{"compound": "ZrF4 in amorphous form", "system": "reaction Zr* + F* + HI(g) → ZrI* + HF(g) at a top Zr atom (originally bonded to 6 F), 1.39 nm² cell", "method": "ωB97M-V//r²SCAN+rVV10", "remark": "not checked against measurements; one site of one small amorphous model", "reaction energy of the ligand's uptake [eV]": 0.44}
{"compound": "CdF2(111)", "system": "reaction Cd(Me2amd)* + F* + H(Me2amd)(g) → Cd(Me2amd)2* + HF(g) (Me2amd = N,N'-dimethylacetamidinate) at a top Cd atom (originally bonded to 7 F), 1.50 nm² cell", "method": "HSE06-D3(BJ)//r²SCAN+rVV10", "remark": "not checked against measurements; a state may be metastable", "reaction energy of the ligand's uptake [eV]": 0.07}
{"compound": "six-coordinated surface site of GaF3(01-12)", "system": "reaction Ga* + F* + SiBr4(g) → GaBr* + SiFBr3(g) at a top Ga atom (originally bonded to 6 F), 2.01 nm² cell", "method": "rev-vdW-DF2//r²SCAN+rVV10", "remark": "not checked against measurements", "reaction energy of the ligand's uptake [eV]": -0.84}
{"compound": "fluorinated monoclinic ZrO2(-111), with 18.0 F per nm²", "system": "reaction Zr* + F* + Hacac(g) → Zr(acac)* + HF(g) at a top Zr atom (originally bonded to 6 F; already out on the surface, 6.4 Å from its lattice site), in a rebuilt form of the surface, 1.33 nm² cell", "method": "ωB97M-V//r²SCAN+rVV10", "remark": "not checked against measurements; includes a rearrangement of the surface; the surface has many rebuilt forms, and lower ones may exist; the surface is metastable, as it has a lower form", "reaction energy of the ligand's uptake [eV]": -1.03}
{"compound": "5-fold site on the ScF3(100) surface", "system": "reaction Sc(CF3COO)2* + F* + CF3COOH(g) → Sc(CF3COO)3* + HF(g) at a top Sc atom (originally bonded to 5 F), 1.62 nm² cell", "method": "RPBE//r²SCAN+rVV10", "remark": "not checked against measurements; a state may be metastable; includes a rearrangement of the surface", "reaction energy of the ligand's uptake [eV]": 1.06}
{"compound": "β-ZrF4 (100) surface", "system": "reaction Zr(OH)2* + F* + H2O(g) → Zr(OH)3* + HF(g) at a top Zr atom (originally bonded to 6 F), 1.54 nm² cell", "method": "ωB97M-V//r²SCAN+rVV10", "remark": "not checked against measurements", "reaction energy of the ligand's uptake [eV]": 0.37}
{"compound": "α-AlF3(01-12) with one added AlF3 unit", "system": "reaction Al(CH3COO)2* + F* + CH3COOH(g) → Al(CH3COO)3* + HF(g) at the added Al atom (originally bonded to 5 F), 1.92 nm² cell", "method": "RPBE//r²SCAN+rVV10", "remark": "not checked against measurements; a state is an ion pair, not a neutral adsorbed molecule; a state may be metastable", "reaction energy of the ligand's uptake [eV]": 0.63}
{"compound": "AgCl(100)", "system": "reaction Ag* + Cl* + HI(g) → AgI* + HCl(g) at a top Ag atom (originally bonded to 4 Cl), 1.81 nm² cell", "method": "RPBE//r²SCAN+rVV10", "remark": "not checked against measurements; the whole slab distorted, so it may not be the real surface", "reaction energy of the ligand's uptake [eV]": -0.33}